Simulation summary

[PBEsol (partly with r2SCAN force constants) + T-matrix and Boltzmann transport] rhombohedral Ga1 In1 O4 Zn1 (R3m), substitutional lithium impurity at the gallium site, ordered model, q = -2, n_def = 1×10²⁰ cm⁻³, without phonon-carrier scattering (remark: the same calculation in r2SCAN missed its lab check on dopants that give free carriers; the defect's scattering is probably a little low; the real, disordered material conducts heat much less well): mean phonon-defect scattering rate τ⁻¹ at 0.5 THz from the force-constant perturbation V_K alone = 0.038 ns⁻¹
[HSE06 on r2SCAN geometries] a-GaZnO (Ga:Zn = 2:1), O atom (bonded to 2 Ga and 1 Zn; 2.94 Å from the defect) at an O vacancy (charge 0; the missing O was bonded to 2 Ga and 1 Zn; nearest metals Ga at 1.2 Å, Ga at 1.5 Å, Zn at 2.7 Å, Ga at 3.5 Å and Zn at 3.6 Å) (remark: such values missed their lab check; a learned potential made the glass; includes a lasting rearrangement of the glass): ¹⁷O QCC (C_Q) = 5.52 MHz
[r2SCAN+rVV10] pristine Rh(111) slab, band of the symmetric Hf-Cl stretch of Cl bonded to Hf and Rh (one mode per cell) at the reacting site after the step HfCl4 → HfCl3* + Cl*, cell area 1.0 nm² (remark: the product may have lower forms): avg. bond length (stretching bonds) = 2.407 Å
[rev-vdW-DF2] SiH₄ adsorbed on the N(CH₃)₂-precovered Si-terminated Mo₃Si(110) surface (3.7 N(CH₃)₂/nm²), surface cell area 1.35 nm² (remark: the search may have missed a lower arrangement of the layer): d_min(Si–Mo), adsorbate Si to surface Mo = 2.64 Å, shortest Si(adsorbate)–Si(surface) bond length = 2.73 Å, d_min(H–Mo), adsorbate H to surface Mo = 1.83 Å, largest Si-H bond length inside the adsorbate = 1.68 Å
[r2SCAN+rVV10] amorphous Si₂N₂O terminated with 1.7 NH₂, 3.4 OH and 3.4 NH groups per nm², etch step (*O)2Si(OH)2 + H2O(g) + H2O(g) → (*O)Si(OH)3 + *OH + H2O(g) (H2O breaking the Si-O back bond, with a second H2O as the proton's relay; once the site has reacted with 1 H2O), scission of the 1.65 Å bond at the Si with starting Si-O bonds of 1.61, 1.62, 1.64 and 1.65 Å, in-plane cell area 1.18 nm² (remark: not checked against measurements; a better way to the gas may need less; its edge-sharing tetrahedra may be unusually reactive; one patch of a glass that a learned potential made; one site of one small amorphous model; the reference surface relaxed to a lower form; the surface is metastable, as it has a lower form): E_des of the gaseous product = 0.47 eV
[optB88-vdW//rev-vdW-DF2] decomposition of *CH₃NH₂ to *CH₃ and *NH₂ over ScSi(010) terminated by both Sc and Si (lattice constants c < a < b) (remark: not checked against measurements): ΔE_rxn (species adsorbed separately) = -1.22 eV
[r²SCAN] 4H-SiC (P63mc) doped with 3.8×10²⁰ cm⁻³ Bi (0.781% of the Si sublattice), periodic neutral impurity centers of 3m symmetry, pseudo-cubic site with a first shell of 4 C, pristine r2SCAN lattice vectors, non-SOC calculation (remark: not checked against measurements; another form is close in energy, and other methods may prefer it): bismuth character of the conduction band edge = 1.8 %, CBM spin splitting (minority − majority) = 0.003 eV
[HSE] O on C's site with added H near the interface of nitrided SiO2 on the polar faces of 4H-SiC, d = 3.3 Å into 4H-SiC, interface 1, 4H-SiC (0001) (Si face)/nitrided SiO₂ (remark: one site in one model): total spin magnetization in charge state +1 = 0.00 Bohr magnetons
[rev-vdW-DF2] bare GaN(101̄0) surface, band of the skeletal bend at N bonded to two C, Ga and Hf (mixed with the skeletal bend at Ga bonded to four N; one mode per cell) at the reacting site after the step Hf(NMe2)4 → Hf(NMe2)3* + NMe2*, cell area 1.0 nm² (remark: the product may have lower forms): harmonic frequency = 467 cm⁻¹
[optB86b-vdW] bilayer ZnCl₂ on PtS₂ (CdI₂-type, parallel, AbC AbC), stacking listed bottom to top, anions in uppercase, layers strained to a common in-plane lattice constant (remark: not checked against measurements): valence band edge referenced to the upper vacuum level = -6.279 eV, vacuum-aligned CBM (top-side vacuum reference) = -4.531 eV
[HSE06 ΔSCF on r2SCAN geometries] monoclinic ZrO₂, substitutional magnesium impurity at the zirconium site paired with an oxygen-site vacancy, charge -2, on the O site with 4 Zr at 2.15 to 2.27 Å, atom: Mg with 6 O at 2.02 to 2.43 Å, part of the defect (remark: such values missed their lab check, which had only other elements; the frozen core may make Mg's shifts 10 to 20% too large): Mg 2p core-level shift with respect to Mg_Zr in the -2 charge state = -0.17 eV
[harmonic transition-state theory on r2SCAN+rVV10//rev-vdW-DF2] reaction Ni(Me-amd)2* → Ni(CH3NC(CH3)NCH2)(Me-amd)* + H* on Ni/Si-terminated NiSi(111) precovered with 2.6 N(CH3)2 per nm², 1.54 nm² cell, Me-amd: N,N'-dimethylacetamidinate (remark: the same calculation in rev-vdW-DF2 missed its lab check on clean surfaces' barriers; the surface itself rearranges; the layer rearranges into a higher form than its reference, and a lower one may exist; only an estimate, as no saddle converged; may be too fast, as any rise to the separated fragments isn't counted): log10 of the reactive sticking coefficient at 300 °C, neglecting site blocking by the layer = 0.0
[PBEsol ΔSCF on r2SCAN+rVV10 geometries] amorphous Al₂O₃ with 7.2 OH groups/nm², C atom (in a molecule with no bond to the surface; bonded to 3 C and Ru; one of 3 alike) of intact adsorbed (2,4-dimethylpentadienyl)(ethylcyclopentadienyl)ruthenium, 0.90 nm⁻² coverage (remark: not checked against measurements; one small patch, and a learned potential made the glass; the surface is metastable, as it has a lower form): core-level C 1s binding-energy shift (relative to C bonded to 3 C and Ru in gaseous Ru(EtCp)(dmpd), a mean over 3 such atoms) = -0.37 eV
[DD-PBE0 on HSE06 geometries] ordered Hf₀.₅Zr₀.₅O₂ (Pc), substitutional tungsten impurity at the hafnium site paired with a substitutional yttrium impurity at the hafnium site, polar orthorhombic phase, Hf and Zr in alternate (001) planes, charge 0, spin 1/2, about C1 symmetry, nucleus: Zr with 7 O at 2.02 to 2.27 Å, 3.41 Å from the atom with the most spin (remark: hardly checked against measurements for such a metal; the isotropic part is numerically unsure by about 3 MHz; the isotropic part lacks core polarization): ⁹¹Zr isotropic hyperfine coupling constant = -6.46 MHz
[r2SCAN on HSE06 geometries] 4H-SiC (P6₃mc), substitutional arsenic impurity at the silicon site paired with a substitutional titanium impurity at the silicon site, 4H polytype, charge 0, spin 1/2, on the hexagonal site of Si and the quasi-cubic site of Si, about Cs symmetry, nucleus: C with 3 Si at 1.89 to 1.91 Å and 1 As at 1.94 Å, 4.96 Å from the atom with the most spin: Voronoi spin population of the atom = 0.024 electrons
[RPBE//rev-vdW-DF2] the reaction Co(CH3CH(CH3)NCHCNCH(CH3)CH3)(iPr-dad)* → Co(iPr-dad)* + CH3CH(CH3)NCHCNCH(CH3)CH3* on Co/Si-terminated CoSi2(110), iPr-dad: 1,4-diisopropyl-1,4-diazabutadiene (remark: this method puts whole depositions too far uphill): ΔE_rxn (species adsorbed separately) = -2.37 eV
[r²SCAN] amorphous InGaZnO_x (In/Ga/Zn molar ratio 2/1/1), In atom (bonded to 5 O; to 6 O without the defect; 2.84 Å from the defect) at an O vacancy with one H 2.6 Å away (charge -1; as H on metal; the missing O was bonded to 3 In; the metals nearest to the vacant site are In at 1.7 Å, In at 1.8 Å, In at 2.3 Å, In at 3.1 Å and Ga at 3.4 Å) (remark: such values missed their lab check, which had only other elements; a learned potential made the glass; it may ionize in a larger cell; metals trap two of the electrons, and in HSE06 such forms are almost never as stable as charge +1): ¹¹⁵In NQCC (C_Q) = 250 MHz, EFG asymmetry parameter η = 0.23
[r²SCAN] Si₀.₅Ge₀.₅(100)-(2×1) with one H on each dimer atom, then H replaced by F at 4.9 per nm², recoil ejection of F from the surface, primary knock-on atom F in the topmost position, 1 F–Si bond to the slab, directed along the normal toward vacuum, 1.22 nm² cell, 0 K (remark: Bader's method divides the host's own bonds unreliably): pre-recoil average Bader net charge of the silicon atoms bonded to it = 2.49 e
[r2SCAN+rVV10] amorphous Si₃₀B₈O₇₂ (borosilicate glass, 4 B : 15 Si), reaction Si-O + HCl → Si-Cl + H-O of one molecule with one Si-O bond, local geometry of one site selected for a low transition state: Si–O 1.62 Å, Si–O–Si 127°, 4 O nearest neighbours at the attacked Si, 2 Si at the leaving O (remark: barely checked against measurements; the glass is a bond-switching model; probably about 0.2 eV too low, to judge by coupled cluster on molecules): reaction barrier measured from the free molecule and the empty glass = 0.82 eV, E_TS − E(lowest state of the molecule beside the bond) = 1.26 eV
[rev-vdW-DF2 with spin-orbit coupling] Al₂Te₃/Al₂Te₃ bilayer with α-In₂Se₃-type layers, sixfold sides facing each other and stacking sequence AbBcA BaCcB, stacking notation starts at the bottom, capitals mark anions (remark: not checked against measurements): VBM with respect to the top-side vacuum level (at 0.26 of the way from Γ to M) = -4.301 eV, proportion of the valence-band-edge state localised in layer 1 from the bottom = 75 %, proportion of the valence-band-edge state localised in layer 2 from the bottom = 25 %, conduction band edge at a fraction 0.91 of the Γ→M path, referenced to the vacuum level above the slab = -3.658 eV, share of the CBM partial charge density in layer 1 from the bottom = 18 %, share of the CBM partial charge density in layer 2 from the bottom = 82 %
[RPBE//r2SCAN+rVV10] bulk GaF₃ crystal (R-3c), etch reaction GaF3(s) + 2 N2H4(g) → GaF3(N2H4)2(g) (remark: only r2SCAN+rVV10 has a lab check's verdict): total reaction energy per atom removed = -0.78 eV
[RPBE] Co/Ag(100), single adatom at a close-packed step: total-energy difference, adatom at the base of the step minus adatom on the terrace = -0.270 eV
[PBEsol on r2SCAN geometries] tetragonal N1 Ti2 (P4₂/mnm), substitutional niobium impurity at the titanium site (remark: not checked against measurements): heat of solution of niobium (references: bulk Nb and bulk Ti) = 0.68 eV
[r²SCAN] Si dangling bond (backed by two O and one Si) with added CH3 near the interface of SiO2 on Si0.75Ge0.25(110) strained to Si, in the amorphous SiO₂, 1.4 Å away from interface 1 (remark: one site in one model; this method missed its lab check): C–H bond length in charge state 0 = 1.089 Å, harmonic-approximation C-H stretch wavenumber ν̃ at q = 0 = 3106 cm⁻¹, C-H stretching-mode wavenumber including anharmonicity, charge state 0 = 2990 cm⁻¹, harmonic ω(C-D) at charge state 0 = 2280 cm⁻¹, anharmonic C-D stretching frequency, charge state 0 = 2218 cm⁻¹